Calculated properties

Q: What does DFT-r2SCAN give for a W atom occupying a Ta lattice site in La2TaIr3Si4 (space group #115) (1 out of 4)?
A: The electronic density of states near the Fermi level (within about 0.4 eV) is 0.576 states/eV per atom.

Q: What does PET-OMAD-S+D3(BJ) (machine-learned potential) give for Bi5Sb3S12 (space group #6)?
A: The arithmetic mean of the Voigt and Reuss shear moduli is 28.81 GPa, the modulus of elasticity (Hill average) is 73.36 GPa, the maximum zone-centre vibrational frequency of the computational cell is 304.8 cm^-1, the ΔH_mix relative to Sb2S3 (Pnma) and Bi2S3 (Pnma) is 2.996 meV per atom and the ν_VRH is 0.273.

Q: What does DFT-PBEsol give for CoNiCuAl(110) (space group #216) (7.9 Å thick film)?
A: The mean nearest-neighbour distance is 2.416 Å, the film thickness measured between the outermost atomic centers is 6.249 Å and the smallest interatomic separation is 2.405 Å.

Q: What does DFT-PBEsol give for Bi substituting for Te in Cu3VS3Te (space group R3m) (1 in 4)?
A: The substitution energy is 1.64 eV.

Task: estimate the DFT-r2SCAN result for a neutral vacancy on the Te sublattice (next to 4 Zn) in MgZn3SeTe3 (space group #8) (32-atom simulation cell, with respect to the elemental phases) (remark: doubtful: it includes the strain energy of another functional's geometry).
Answer: E_f 3.57 eV

Q: What does v2-sregTM give for Mg3Rh2Zn4(001) (space group #12) (7.7 Å thick film)?
A: The electronic density of states near the Fermi level (within about 0.2 eV) is 0.410 states/eV per atom.

Q: What does PBEsol+DMFT give for ZrNbMoIr (space group F-43m)?
A: The maximum dynamically screened moment of a d shell in the paramagnetic state is 0.066 μB and the largest unscreened (instantaneous) d-shell local moment is 1.718 μB.

Task: estimate the rVV10 result for a sheet of CoI3 (space group C2/m) (2 layers).
Answer: cleaving energy 0.34 J m⁻²